DFT results

Formula, Space group, Functional, Result
W2Mn5AlB2, P4/mbm, r²SCAN, average Bader volume of W 15.2 Å³; average Bader volume of Mn 11.3 Å³; average Bader volume of Al 7.8 Å³; average Bader volume of B 8.8 Å³
La₃IrGe₃, C2/m, r²SCAN, average Bader volume of La 24.1 Å³; average Bader volume of Ir 25.6 Å³; average Bader volume of Ge 25.1 Å³
CsRb2SbBr6, P21/c, r²SCAN+rVV10, average Bader volume of Cs 39.7 Å³; average Bader volume of Rb 29.5 Å³; average Bader volume of Sb 20.4 Å³; average Bader volume of Br 43.5 Å³
USiO4, I41/amd, r²SCAN+U, average Bader volume of U 15.8 Å³; average Bader volume of Si 2.8 Å³; average Bader volume of O 14.5 Å³
OsOCl₂, Immm, r²SCAN+rVV10, average Bader volume of Os 13.3 Å³; average Bader volume of O 12.4 Å³; average Bader volume of Cl 23.6 Å³
Rb₂TeBr₂Cl₄, I4/m, r²SCAN+rVV10, average Bader volume of Rb 28.5 Å³; average Bader volume of Te 17.6 Å³; average Bader volume of Br 37.3 Å³; average Bader volume of Cl 32.2 Å³
GdOs2GeSi, I4mm, r²SCAN, average Bader volume of Gd 16.7 Å³; average Bader volume of Os 21.2 Å³; average Bader volume of Ge 16.2 Å³; average Bader volume of Si 11.6 Å³
chromium niobate, Pbcn, r²SCAN+U, average Bader volume of Cr 7.5 Å³; average Bader volume of Nb 9.0 Å³; average Bader volume of O 11.8 Å³
BaIn₄Sn₂, Cmmm, r²SCAN, average Bader volume of Ba 31.5 Å³; average Bader volume of In 27.9 Å³; average Bader volume of Sn 35.5 Å³
C₆H₁₂MnN₈O₄, P1̄, r²SCAN+rVV10, average Bader volume of Mn 9.5 Å³; average Bader volume of C 9.0 Å³; average Bader volume of O 16.2 Å³; average Bader volume of N 13.0 Å³; average Bader volume of H 4.5 Å³
C₉H₁₅NO₇, P2₁, r²SCAN+rVV10, average Bader volume of C 9.4 Å³; average Bader volume of H 4.2 Å³; average Bader volume of O 15.4 Å³; average Bader volume of N 11.6 Å³
Ba₃Pt, Cmcm, r²SCAN+rVV10, average Bader volume of Ba 43.3 Å³; average Bader volume of Pt 44.0 Å³
Sc₈Ni₂Zn, C2/m, r²SCAN, average Bader volume of Sc 17.4 Å³; average Bader volume of Ni 28.4 Å³; average Bader volume of Zn 32.8 Å³
vanadium diselenide, R3̄m, r²SCAN+rVV10, average Bader volume of V 9.7 Å³; average Bader volume of Se 26.6 Å³
Cs₃ZnH₅, I4/mcm, r²SCAN, average Bader volume of Cs 38.9 Å³; average Bader volume of Zn 17.3 Å³; average Bader volume of H 14.7 Å³
Ta₅Cu₄Si₄, I4/m, r²SCAN, average Bader volume of Ta 14.9 Å³; average Bader volume of Cu 12.0 Å³; average Bader volume of Si 15.3 Å³
La₂Au₂Zn, C2/m, r²SCAN, average Bader volume of La 23.9 Å³; average Bader volume of Au 29.7 Å³; average Bader volume of Zn 17.6 Å³
NaOCN, R3m, r²SCAN, average Bader volume of Na 8.6 Å³; average Bader volume of C 6.9 Å³; average Bader volume of O 19.3 Å³; average Bader volume of N 20.9 Å³
CaGa, Pnma, r²SCAN, average Bader volume of Ca 16.3 Å³; average Bader volume of Ga 36.3 Å³
NbMnAs, Pnma, r²SCAN, average Bader volume of Nb 14.9 Å³; average Bader volume of Mn 11.8 Å³; average Bader volume of As 18.4 Å³
SnSbO2Br, Cmcm, r²SCAN, average Bader volume of Sn 20.1 Å³; average Bader volume of Sb 18.5 Å³; average Bader volume of O 13.2 Å³; average Bader volume of Br 31.4 Å³
Rb₂FeCrF₆, I4/mmm, r²SCAN+U, average Bader volume of Rb 23.1 Å³; average Bader volume of Fe 9.5 Å³; average Bader volume of Cr 10.5 Å³; average Bader volume of F 14.1 Å³
ScVO₃, R3̄, r²SCAN+U, average Bader volume of Sc 8.5 Å³; average Bader volume of V 8.1 Å³; average Bader volume of O 12.7 Å³
Ac2ZnFeO6, C2/m, r²SCAN+U, average Bader volume of Zn 7.8 Å³; average Bader volume of Fe 6.7 Å³; average Bader volume of Ac 19.9 Å³; average Bader volume of O 11.8 Å³